First-principles data

When an O atom (bonded to 4 In; 3.85 Å from the defect) at an O vacancy holding one H (charge +1; as H on metal; the missing O was bonded to 4 In; nearest metals In at 2.0 Å, In at 2.1 Å, In at 2.4 Å, In at 2.4 Å and In at 3.7 Å) in a-In₂O₃ is calculated with HSE06 on r²SCAN geometries (remark: such values missed their lab check; a learned potential made the glass; the sign means little, as η is near 1), the quadrupole coupling C_Q of ¹⁷O is -1.59 MHz.
When the Mn-doped Σ5 (310)[001] symmetric tilt grain boundary in bcc Mo (occupying Mo lattice sites, 3.19 solutes per nm²) is calculated with PBEsol + Landauer transport (remark: the same calculation in r2SCAN missed its lab check on pure metals' clean boundaries; the functionals differ widely on the added resistance; what a magnetic solute adds depends strongly on the functional; the functionals differ on the solute's moment; may not be converged), the specific resistance added to the clean boundary's is 0.069 fΩ m², the specific resistance is 0.707 fΩ m², the mean electron reflection probability is 47.2 % and the Landauer conductance per area is 0.6682 ×10¹⁵ S/m².
We ran transition-state theory on r²SCAN+rVV10 (no better than guessing on published processes) on the initial uptake of (cyclopentadienyl)tris(dimethylamido)hafnium after the inhibitor pyrrole (100 Pa; a layer with a one-molecule gap in each cell wherever it stays) on bare W(110) versus amorphous SiO2 with 4.1 OH per nm² (precursor at 10 Pa) (remark: this method missed its lab check on sticking probabilities; first steps on ideal surfaces, not a film's selectivity; one patch of a glass that a learned potential made; the slab has a lower form; this approach missed its lab check on selectivity; uptake on SiO2 is rough; uptake on W(110) is rough) and found that its log10 of the uptake rate on W(110) over that on SiO2 (150 °C) is -5.2, its log10 of the uptake rate on W(110) over that on SiO2 (250 °C) is -6.3 and its log10 of the uptake rate on W(110) over that on SiO2 (350 °C) is -7.1.
We ran RPBE on rescaled rev-vdW-DF2 geometries on substitutional B at the Ru site 2.1 Å below the Al/Ru-terminated RuAl(110) surface (relaxed B position: off-site) (remark: the same calculation in rev-vdW-DF2 missed its lab check on pure metals) and found that its substitution energy (B taken from gaseous BH3 minus 3/2 H2, Ru returned to solid Ru) is 0.25 eV and its segregation energy (from the like site 4.2 Å deep, negative if this site is favored) is -1.09 eV.
When adsorbed S atom (S_ad) on free-standing monolayer 1T-SnS₂ is calculated with rev-vdW-DF2, the most stable charge with Fermi level in mid gap is 0.00 e.
We ran r²SCAN with semicore states on an O atom (bonded to 1 In, 1 Ga and 2 Zn at 1.93 to 2.32 Å) in a-In–Ga–Zn–O with cation ratio In:Ga:Zn = 1:3:2 (defect-free, melt-quenched sample 1) (remark: such values missed their lab check; a learned potential made the glass) and found that its quadrupole coupling C_Q of ¹⁷O is -4.35 MHz.
When a Ga atom (bonded to 4 O; 2.63 Å from the defect) at interstitial H (charge -1; as a hydroxyl; nearest metals Ga at 2.6 Å, In at 2.6 Å, Ga at 2.6 Å, In at 2.7 Å and Ga at 3.1 Å) in a-In–Ga–Zn–O with cation ratio In:Ga:Zn = 2:2:1 is calculated with HSE06 on r²SCAN geometries (remark: such values missed their lab check; a learned potential made the glass; it may ionize in a larger cell; metals trap two of the electrons, and in HSE06 such forms are almost never as stable as charge +1), the quadrupole coupling C_Q of ⁷¹Ga is -11.4 MHz.
When a bilayer of α-In2Se3 (fourfold side up) on α-In2Se3 (fourfold side down) in AbBcA AcBbA stacking (vertical pressure Pz = 4 GPa, site labels in bottom-up order, uppercase anions) is calculated with LDA (remark: not checked against measurements; a layer's own planes slip at some shifts, so it may keep its form only by symmetry), the energy (enthalpy) relative to AbBcA BaCcB stacking is 394.35 meV per unit cell and the interlayer spacing between the facing atomic planes is 3.255 Å.
We ran scalar-relativistic MP2 on a pair of neutral Ar and Sn atoms in vacuum (state: lowest found, energy reference: free atoms) (remark: not checked against measurements) and found that its interaction energy (1.2 Å apart) is 71.71 eV, its interaction energy (1.3 Å apart) is 49.65 eV, its interaction energy (1.4 Å apart) is 34.24 eV, its interaction energy (1.5 Å apart) is 23.55 eV, its interaction energy (1.6 Å apart) is 16.18 eV and its interaction energy (1.8 Å apart) is 7.658 eV.
When a surface Hf atom (bonded to 5 O, and to Cl of the adsorbate; 0.9 Å below the adsorbate-free surface's top heavy atom; one of 2 alike) beside the adsorbed product of the step HfCl3* → HfCl2* + Cl* (earlier: HfCl4 dissociates at its bond to Cl) on bare (1̄11) surface of monoclinic HfO₂ (adsorbate coverage of 0.76 per nm²) is calculated with r²SCAN ΔSCF on r²SCAN+rVV10 geometries (remark: its lab check passed, but had no case like this; the product may have lower forms; less sure for a transition metal in a compound), the core-level Hf 4f7/2 binding-energy shift (relative to the substrate's own line) is 0.11 eV, the initial-state part of the Hf 4f7/2 shift (relative to the substrate's own line) is 0.03 eV and the final-state (screening) part of the Hf 4f7/2 shift (relative to the substrate's own line) is 0.08 eV.
We ran ωB97X-D3(BJ) on gaseous Mn(OAc)2⁺ (quintet, cation of: bis(acetato)manganese) and found that its Hirshfeld charge on the Mn atom is 0.77 e, its Hirshfeld charge on each acetato ligand is 0.11 e, its Hirshfeld spin population on the Mn atom is 3.89 and its Hirshfeld spin population on each acetato ligand is 0.06.
When Gd(C₅H₅)₃ (solid) (molecules joined by long bonds, space group P21/c, 8 formula units per primitive cell, hypothetical packing copied from the Ho analogue) is calculated with r²SCAN-D4//rev-vdW-DF2 (remark: the same calculation in rev-vdW-DF2 missed its lab check on differences between like compounds), the static sublimation energy (no vibrations) is 124.8 kJ/mol, the sublimation enthalpy at 298 K (estimated as the static energy minus 2RT) is 119.9 kJ/mol and the D4 dispersion part of the static sublimation energy is 66.2 kJ/mol.
When tetragonal (P42/nmc) HfO2 with Si on 6.25% of the cation sites and Ce on 6.25% of the cation sites (stress-free, one quasi-random Hf28Si2Ce2O64 cell) is calculated with LDA (remark: not checked against measurements; the tetragonal cell is distorted, and is tetragonal only on average), the shortest edge of the pseudocubic cell is 5.002 Å, the middle edge of the pseudocubic cell is 5.030 Å and the longest edge of the pseudocubic cell is 5.171 Å.
We ran r²SCAN-D4//ωB97X-D3(BJ) on the gas-phase ion-pair formation e⁻ + Ni(CO)(PF3) → Ni(PF3)⁻ + CO⁺ + e⁻ (remark: not checked against measurements) and found that its thermochemical threshold energy at 0 K is 15.08 eV.
When an As dangling bond (backed by one As, one Ga and one In) near the interface of Al2O3 on As-terminated In0.5Ga0.5As(001) (1.4 Å into the In0.5Ga0.5As from interface 2, the lower As-terminated (001) face of In0.5Ga0.5As against Al2O3, total charge 0, reaction: among the atoms of As• + H2O, a step that breaks O-H and forms As-H) is calculated with r²SCAN+rVV10 (remark: one path at one site in one model; a more direct path may be much lower; not checked against measurements), the reverse barrier is 0.31 eV.
We ran GGA-PBEsol on the band of the bend of SiH bonded to Ge and two Si (2 modes per cell) at the reacting site before the step H* + H* → H2(g) (at the two atoms of one dimer (Si-H and Ge-H)) on otherwise unpassivated Si(001)-2×1 surface (cell area 2.4 nm²) (remark: not checked against measurements) and found that its infrared intensity (per cell, field normal to the surface) is 0.1 km/mol.